{"compound": "PbSiGe2", "space_group": "P-4m2", "method": "PET-OMAD-S (machine-learned potential)", "lowest optical phonon at the zone centre (negative if imaginary) [cm⁻¹]": 49.61}
{"compound": "Ta2N2PBr", "space_group": "Pc", "method": "PET-OMAD-S (machine-learned potential)", "lowest optical phonon at the zone centre (negative if imaginary) [cm⁻¹]": -212.9}
{"compound": "MgZnO2", "space_group": "P-6m2", "system": "-0.8% uniaxial strain along [0001]", "method": "rigid-ion Morse (force field)", "lowest optical phonon at the zone centre (negative if imaginary) [cm⁻¹]": 221.7}
{"compound": "tetragonal Zn4ZrP2As2", "space_group": "#123", "method": "MACE-MPA-0 (machine-learned potential)", "lowest optical phonon at the zone centre (negative if imaginary) [cm⁻¹]": 27.33}